Simulation summary

With r²SCAN+rVV10, we obtain for Ti-substituted HfO₂ with the tetragonal P42/nmc structure and an Ti cation fraction of 6.25% (zero external stress, random alloy modelled by one Hf₃₀Ti₂O₆₄ SQS) (remark: the tetragonal cell is distorted, and is tetragonal only on average; the cell is held, and may deform if free) an effective polar phonon frequency of 193 cm-1.

With r²SCAN+rVV10, we obtain for tetragonal (P42/nmc) HfO2 with Al on 12.5% of the cation sites and compensating vacancies on 3.12% of the O sites, with the dopants filling adjacent cation planes in turn, normal to the polar phase's a axis (supercell of Hf₂₈Al₄O₆₂, σij = 0 for all components) (remark: the tetragonal cell is distorted, and is tetragonal only on average; the cell is held, and may deform if free) an effective polar phonon frequency of 253 cm-1.

Calculations on Ti-substituted Hf₀.₅Zr₀.₅O₂ with the tetragonal P42/nmc structure and an Ti cation fraction of 6.25% (zero external stress, random alloy modelled by one Hf₁₅Zr₁₅Ti₂O₆₄ SQS) with r²SCAN+rVV10 (remark: the cell is held, and may deform if free) yield an effective polar phonon frequency of 173 cm-1.

With r²SCAN+rVV10, we obtain for tetragonal (P42/nmc) ZrO2 with Se on 6.25% of the anion sites (supercell of Zr₃₂O₆₀Se₄, σij = 0 for all components) (remark: the tetragonal cell is distorted, and is tetragonal only on average; the cell is held, and may deform if free) an effective polar phonon frequency of 240 cm-1.